formula & symmetry & case & theory & remark & result \\
\hline
interstitial hydrogen in amorphous indium aluminum zinc oxide (In:Al:Zn = 3:1:2) & - & - & DD-PBE0 & a learned potential made the glass; not checked against measurements; some of its traps are shallow in r2SCAN, and may ionise in a larger cell & standard deviation among sites of the thermodynamic charge transition level (+1/-1) 0.22 eV; standard deviation of the (+1/-1) charge transition level over sites, after any downhill hop in each charge state 0.19 eV \\
polar orthorhombic HfO$_2$(001) thin film (space group Pca2_1) with silicon-terminated MoSi$_2$(001) top and bottom electrodes shorted together & - & 8 cation planes thick, tetragonal MoSi2 strained to fit the film, abrupt single-domain model, polarization counted from cubic fluorite & r²SCAN+rVV10 & not checked against measurements & out-of-plane electric field E$_{film}$ (negative if opposed to the polarization P) 5.5 MV/cm \\
InGaAs$_2$ & - & Ga primary knock-on atom (PKA), ZB with CuAu ordering, 4 As nearest neighbours, 144-atom cell, 0 K, PKA direction [-0.61 -1 0.69], 12° off the nearest-neighbour bond, straight-line miss distance 0.5 Å at the As atom 2.4 Å ahead & r²SCAN molecular dynamics & not checked against measurements; from the kinematics of one head-on collision with a free atom & lowest Xe ion impact energy that can deliver the threshold recoil for any residual damage 16.6 eV; minimum electron kinetic energy to reach the recoil threshold for any residual lattice damage 354 keV \\
amorphous In-Zn-O with In:Zn = 2:1 & - & Zn atom (bonded to 4 O; to 5 O without the defect; 2.41 Å from the defect) at an O vacancy holding two H (charge +2; as one H on metal and a hydroxyl; the missing O was bonded to 3 In and 1 Zn; nearest metals In at 2.1 Å, In at 2.1 Å, In at 2.6 Å, Zn at 2.9 Å and In at 3.2 Å) & HSE06 on r²SCAN geometries & such values missed their lab check; a learned potential made the glass & ⁶⁷Zn NQCC (C_Q) 30.9 MHz \\
diamond cubic silicon & Fd$\bar{3}$m & gallium substitutional adjacent to an indium substitutional, total spin moment of 0 μB in the 0 charge state and 1 μB in the -1 charge state & HISS & such values missed their lab check & ΔE$_{rel}$ at q = 0, initial geometry q = -1 0.24 eV; electron–phonon coupling strength (Huang–Rhys factor) in charge state 0, from the geometry of charge state -1 15; ħω_eff, charge state q = 0, along the 0/-1 configuration coordinate 16 meV; ΔE$_{rel}$ at q = -1, initial geometry q = 0 0.30 eV; electron–phonon coupling strength (Huang–Rhys factor) in charge state -1, from the geometry of charge state 0 14; ħω_eff, charge state q = -1, along the 0/-1 configuration coordinate 21 meV \\
OH-terminated α-cristobalite SiO$_2$(101) with 4.9 single Si-OH groups per nm² & - & band of the antisymmetric N-C stretch of CH3 bonded to N (mixed with the rock of CH3 bonded to N; one mode per cell) at the reacting site after the step O-H* + SiMe2(NMe2)2 → O-SiMe2(NMe2)* + HNMe2, cell covering 1.6 square nanometres & PBEsol & not checked against measurements; the product may have lower forms; rough, from few k-points & integrated IR absorption intensity per cell, summed over both in-plane polarisations 30 km/mol \\
tungsten & Pm$\bar{3}$n & vacancy-mediated migration of niobium, substitutional on the W site, paired with V_W & r²SCAN & - & Bader charge of Nb in the lowest-energy configuration 1.02 e; magnetic moment of Nb in the lowest-energy state 0 μB; defect relaxation volume in the ground state -4.6 Å3; minimum Nb-W distance in the ground state 2.68 Å \\
CH$_3$OH* scission to CH$_2$OH* + H* on Si-terminated ZrSi$_2$ (021) (axis convention c < a < b) & - & - & rev-vdW-DF2 & - & length of the breaking C-H bond in the transition state 1.65 Å; ν$_{imag}$ of the transition state (magnitude, slab frozen) 906 1/cm; net Bader charge of the adsorbate at the transition state -0.74 e; E$_{ZPE}$(TS) − E$_{ZPE}$(IS) -0.19 eV \\
α-Ga2O3 & R-3c & Cl on O's site, charge +1, no free-carrier scattering, 1e20 defects/cm³ & PBEsol (partly with r²SCAN force constants) + T-matrix and Boltzmann transport & the same calculation in r2SCAN missed its lab check on dopants that give free carriers; the defect's scattering is probably a little low & ⟨τ$_{ph}$-def⁻¹⟩ at 1.5 THz (IFC perturbation only) 1.1 ns⁻¹; ⟨τ$_{ph}$-def⁻¹⟩ at 2 THz (IFC perturbation only) 3.9 ns⁻¹; ⟨τ$_{ph}$-def⁻¹⟩ at 3 THz (IFC perturbation only) 60 ns⁻¹; ⟨τ$_{ph}$-def⁻¹⟩ at 4 THz (IFC perturbation only) 72 ns⁻¹; ⟨τ$_{ph}$-def⁻¹⟩ at 6 THz (IFC perturbation only) 64 ns⁻¹; ⟨τ$_{ph}$-def⁻¹⟩ at 8 THz (IFC perturbation only) 120 ns⁻¹ \\
alpha-alumina & R$\bar{3}$c & hafnium-on-aluminum substitution adjacent to interstitial hydrogen, total spin moment of 1 μB in the +1 charge state and 0 μB in the 0 charge state & DD-r²SCAN & one charge is never the lowest (negative U); such values missed their lab check & PL FWHM (0 K, electron capture, initial charge +1) 0.79 eV; full width at half maximum of the emission band at 0 K for hole capture at charge 0 0.78 eV \\
titanium monosilicide & Pnma & site-exchange disorder, S = 0.90, where S = 1 is full order and S = 0 a random alloy, magnetic moments started ferromagnetic & PBEsol & relaxed without spin & typical Si–Si nearest-neighbor distance 2.39 Å; typical d$_{NN}$(Si→Ti) 2.54 Å; typical Ti–Ti nearest-neighbor distance 3.10 Å \\
In-Ga-Zn oxide (amorphous, 1:3:6 metal atomic ratio) & - & O atom (neighbours Zn at 1.95 Å (which has 4 O), Zn at 1.99 Å (4 O), Zn at 2.01 Å (4 O), Zn at 2.11 Å (4 O)), defect-free, melt-quenched sample 6, broadened by 1 eV, energy scale aligned to the experimental peak of ZnO & r²SCAN with half a core hole & not checked against measurements; a learned potential made the glass & O K-edge absorption cross section at the 1st of 3 peaks 1.23 Mb; O K-edge absorption cross section at the 2nd of 3 peaks 1.30 Mb; maximum cross-section of the 3rd of 3 peaks in the O K-edge absorption spectrum 0.50 Mb \\
antipolar o-HfO$_2$ (Pbca) with 6.25% of cation sites occupied by La and 6.25% by Ta & - & in-plane cell vectors of the polar phase's (001) plane scaled by +2% biaxial strain, own orientation of lowest energy, one special quasi-random Hf$_{28}$La$_2$Ta$_2$O$_{64}$ cell & PBEsol & not checked against measurements & shortest cell edge in the pseudocubic setting 4.948 Å; middle pseudocubic lattice parameter 5.158 Å; pseudocubic long-axis length 5.356 Å \\
HfZrO4 & Pc & F on O's site next to W on Hf's site, polar orthorhombic phase, Hf and Zr in alternate (001) planes, charge -1, spin 1, on the O site with 2 Hf and 1 Zr at a mean 2.11 Å, about C1 symmetry, nucleus: O with 2 Zr at 2.13 to 2.25 Å, 1 W at 2.15 Å and 1 Hf at 2.21 Å, 2.15 Å from the atom with the most spin & HSE06 & - & l = 1 component of the spin population in the atom's PAW sphere 0.024 electrons \\
bixbyite indium oxide & - & tellurium-on-oxygen substitution, total spin moment of 1 μB in the +1 charge state and 0 μB in the 0 charge state & HISS + one-dimensional multiphonon theory with HSE06 coupling & one charge is never the lowest (negative U); the host also self-traps holes; from an extrapolated curve; depends on where the coupling is taken; such values missed their lab check badly, and real capture can be far faster & direct multiphonon hole capture cross-section at room temperature, charge state 0 1.2e-21 cm² \\
reaction AlH3(N(CH3)3)* → AlH2(N(CH3)3)* + H* on Ir(111) precovered with 1.9 hfac per nm² & - & 1.61 nm² cell, hfac: hexafluoroacetylacetonate & rev-vdW-DF2 & this method missed its lab check on clean surfaces' barriers; the clean surface's value is doubtful; the clean surface's cell may differ in width & change in transition-state energy from the clean surface, with both energies relative to the gas -0.36 eV \\
bare Ru(0001) & - & surface Ru atom (bonded to H and 9 Ru; level with the adsorbate-free surface's top heavy atom; one of 2 alike) beside intact adsorbed Ta(NtBu)(NEt2)3, coverage 0.63 per nm² & r²SCAN+rVV10 & - & ruthenium–hydrogen bond length 2.01 Å; minimum Ru–Ru bond length 2.55 Å; length of the longest ruthenium–ruthenium bond 2.74 Å \\
bare tetragonal SrTiO3(001), SrO-ended & - & ordered monolayer of the carboxylic acid C9H18O2 (R-COOH → RCOO* + H*, R = octyl, H* on a surface anion), surface density 3.3 molecules per nm², 1 in each cell & rev-vdW-DF2 & this kind of calculation missed its lab check & monolayer thickness (top atom of the uncoated surface to top atom of the molecules, excluding H) 8.0 Å \\
PtCl₂(CO)₂* scission to PtCl(CO)₂* + Cl* on Si-terminated PtSi (011) (axis convention b < a < c) precovered by 5.7 I nm⁻² & - & 1.58 nm² cell & harmonic transition-state theory on optB88-vdW//rev-vdW-DF2 & the same calculation in rev-vdW-DF2 missed its lab check on clean surfaces' barriers; the surface itself rearranges; it may split as it lands; the barrier may be far too high, as the top wasn't joined to the reactant; no saddle, as the path falls straight to the products; may be too fast, as any rise to the separated fragments isn't counted & log10 of the forward rate constant in s⁻¹ at 200 °C 3.8; log10 of the forward rate constant in s⁻¹ at 300 °C 5.3; log10 of the forward rate constant in s⁻¹ at 400 °C 6.3 \\
amorphous HfOF2 & - & reaction Hf* + 4 F* + HI(g) → Hf vacancy + HfF3I(g) + HF(g) at a top Hf atom (originally bonded to 6 F), 1.39 nm² cell & rev-vdW-DF2//r²SCAN+rVV10 & r2SCAN+rVV10 missed its lab check on which materials etch; one site of one small amorphous model & net reaction energy per atom removed 2.61 eV \\
Al$_8$SbAs$_7$ & F$\bar{4}$3m & strontium-on-aluminum substitution, ordered alloy, 16e, As×4 at 2.48 Å on average & r²SCAN & - & QTAIM charge of the Sr atom with the defect in the -1 charge state 1.41 e \\
CH$_2$CNCCH$_2$* dissociation to CH$_2$CNCCH* + H* on the CoSi$_2$(110) surface exposing both Co and Si & - & - & rev-vdW-DF2 & not checked against measurements & reaction energy at infinite separation of the adsorbed species 0.51 eV \\
glassy Ta$_3$N$_5$ & - & one He atom, most stable site in a single supercell, center 2.82 Å from the nearest unperturbed host atom, shortest guest–host distance d(He–N) = 2.84 Å, static & r²SCAN+rVV10 & a learned potential made the glass & largest harmonic wavenumber of the guest species with the host immobilized 220 1/cm; 2nd highest harmonic frequency of the guest (host atoms fixed) 150 1/cm; ω$_{harm}$ of the guest (3rd highest mode, fixed host) 100 1/cm \\
H-passivated GaN(000$\bar{1}$) & - & reaction InCH3(g) + H* → InH(CH3)* (insertion in a surface bond) at a surface N atom, θ(H) = 3/4, in-plane cell area 1.05 nm² & r²SCAN+rVV10 & - & Bader charge of the reacting N atom at the transition state -1.56 e; Bader charge of the reacting H atom at the transition state -0.09 e; Bader charge of the reacting In atom at the transition state 0.98 e \\
dissociation of adsorbed BH$_2$OC(CF$_3$)(CHC(CF$_3$)(O)) into adsorbed BHOC(CF$_3$)(CHC(CF$_3$)(O)) and an adsorbed H atom on the (100) surface of Rh & - & - & harmonic transition-state theory on RPBE//rev-vdW-DF2 & - & 300 °C reverse rate constant per site at unit coverages, log10(k/s⁻¹) 8.3; reactive sticking coefficient at 300 °C (log10) -1.4 \\
suspended 6-cation-layer-thick TiO$_2$ membrane cut parallel to the (101) plane of anatase (I41/amd) & - & Sm-doped on Ti sites in a 2×1 cell, 2 Sm and 1 O vacancy per 39 Å² cell, bare, dopants in the middle layers & r²SCAN+rVV10 & not checked against measurements & effective coordination number averaged over Sm sites 5.55; average bond length around samarium 2.311 Å; average Bader charge of Sm 2.18 e; d$_{min}$(Sm–Sm) 3.60 Å; d$_{min}$(Sm–V_O) 0.84 Å; mean change in the vectors of bonds distant from the dopant sites 0.06 Å \\
Mo atom dissolved interstitially in amorphous CaMgSi$_2$O$_6$ & - & defect charge +2, E$_F$ at mid-gap, mean over cells (lowest-energy site in each) & HSE06 on r²SCAN geometries & not checked against measurements; a learned potential made the glass & formation energy with μ_Mo set to the energy of an isolated Mo atom -3.84 eV \\
substitutional Cl on the Sc sublattice at the Al$_3$Sc(111)/Si-terminated 3C-SiC(111) coincidence interface & - & solute coverage 1 atom per 1.16 nm², 4:13 coincidence cell, 13.9° rotation, SiC strained 4.1% and 4.1% & PBEsol & not checked against measurements; an idealized interface, with no sites tried inside the SiC & min E$_{seg}$ vs. substitutional solute in bulk Al$_3$Sc (E$_{seg}$ < 0: segregation favored) -2.02 eV \\
unpassivated Al(111) surface & - & reaction BH3 → BH2* + H* (dissociative adsorption), cell cross-section 1.10 nm² parallel to the surface & r²SCAN+rVV10 & this method missed its lab check on barriers & energy barrier measured from the adsorbed state 1.28 eV; transition-state energy relative to the separated reactants -0.33 eV; reverse barrier 0.42 eV \\
Ge dangling bond with three Ge back-bonds in the near-interface region of Ge(110) covered by GeO$_2$ & - & 0.8 Å into the Ge from interface 2, total charge 0, reaction: Ge• + H2 → Ge-H + H & HISS & one path at one site in one model; the released atom ends up bonded, not free; not checked against measurements & activation energy of the forward reaction 1.27 eV; reverse barrier 0.92 eV; ΔE$_{rxn}$ 0.36 eV \\
amorphous In-Zn-O with In:Zn = 1:2 & - & O atom (bonded to 3 In and 1 Zn; 4.00 Å from the defect) at an O vacancy holding two H (charge +2; as one H on metal and a hydroxyl; the missing O was bonded to 1 In and 3 Zn; nearest metals Zn at 1.9 Å, Zn at 2.0 Å, In at 2.2 Å, Zn at 2.2 Å and Zn at 2.8 Å) & HSE06 on r²SCAN geometries & such values missed their lab check; a learned potential made the glass & C_Q (e²qQ/h) of ¹⁷O 2.92 MHz \\
bulk solid ZnCl$_2$ & Pna21 & etch reaction ZnCl2(s) + 2 pyridine(g) → ZnCl2(py)2(g) (py = pyridine) & RPBE//r²SCAN+rVV10 & only r2SCAN+rVV10 has a lab check's verdict & net reaction energy per atom removed -0.75 eV \\